Calculated properties

Q: What does BEEF-vdW give for Mg_In in In2 Mn1 O8 Te1 (space group Cmmm) (1 in 4)?
A: The substitution energy is -1.55 eV.

Q: What does PBEsol+SOC give for As substituting for Ge (site 2 of 3) in YMn6Ge6 (space group P6/mmm) (16.7% As)?
A: The electronic DOS in a window of about ±0.4 eV centered on the Fermi energy is 0.567 states/eV per atom, the total spin moment ms of the cell is 11.87 μB, the maximum local spin moment is 2.098 μB and the magnitude of the largest atomic orbital magnetic moment is 0.025 μB.

Task: estimate the SCAN+rVV10 result for Ru_Zn (site 5 of 8) in zinc sulphide (ZnS) (space group P3m1) (1 in 24).
Answer: total spin moment ms of the cell 2 μB and maximum local spin moment 1.396 μB

Q: What does PBEsol give for Ni_In (4-fold site) in In3 S4 (space group Fd-3m) (16.7% Ni)?
A: The lattice parameter a is 10.62 Å, the mean dopant-site bond length (CN = 4) is 2.262 Å and the relative change in mean atomic volume is -9.689 %.

Q: What does BEEF-vdW give for neutral O_i in C5 Ta2 V1 W2 (space group I4/mmm) (50-atom cell) (remark: doubtful: the cells may differ in a second way, such as a distortion that only some of them made, so their differences needn't come from the stated change)?
A: The electronic DOS in a window of about ±0.4 eV centered on the Fermi energy is 0.436 states/eV per atom.

Task: estimate the PBEsol result for neutral P_i in ordered AlP0.8Sb0.2 (space group Cm) (30-atom cell, from the pure elements) (remark: doubtful: it relaxed to a cell whose proportions differ from the given one's by over 8%).
Answer: energy of formation 2.22 eV

Task: estimate the rVV10 result for a two-dimensional crystal of As1 P1 (space group R-3m) (3 layers).
Answer: cleavage energy 0.51 J/m2

Task: estimate the HSE06 result for Bi substituting for Ta in TaWSSe3 (space group P-6m2) (1 in 6).
Answer: electronic DOS in a window of about ±0.4 eV centered on the Fermi energy 0.266 states/eV per atom

Task: estimate the r²SCAN+D3(BJ)-ATM result for Ge substituting for Bi in LaBiO4 (space group P21/c) (1 in 4).
Answer: total spin moment ms of the cell 1 μB and maximum local spin moment 0.619 μB

Q: What does r²SCAN+D3(BJ) give for a sheet of BiSb3Se4Te2 (space group Cm) (3 layers) (remark: doubtful)?
A: The E_vac − E_CBM is 4.72 eV.

Task: estimate the PBEsol result for neutral V_O (site 3 of 4) in Nb2 O8 Ti1 Zn1 (space group P2) (24-atom cell, from the pure elements).
Answer: energy of formation 5.54 eV

Task: estimate the r²SCAN result for lithium orthoniobate (Li3NbO4) (space group I-43m).
Answer: heat of formation -2.63 eV atom⁻¹

Q: What does PBEsol give for Ca3 Hf1 N6 Zr2 (space group C2/m)?
A: The transverse sound velocity vt of the polycrystalline aggregate is 4.716 km s⁻¹ and the ΘD (elastic) is 660.4 K.

Task: estimate the LDA result for YNi2GeP (space group I4mm).
Answer: electronic DOS in a window of about ±0.4 eV centered on the Fermi energy 0.520 states/eV per atom

Q: What does r²SCAN+D4 give for neutral V_Br in a sheet of Ac2 Br2 Si1 (35-atom cell, from the pure elements) (remark: doubtful: it includes the strain energy of another functional's geometry)?
A: The energy of formation is 4.02 eV.

Q: What does PBEsol give for a (100)-oriented Co2 Fe2 Ni1 surface (space group I4mm) (7.4 Å film)?
A: The mean nearest-neighbor separation is 2.372 Å, the film thickness t from the outermost nuclear positions is 5.998 Å and the min. internuclear distance is 2.291 Å.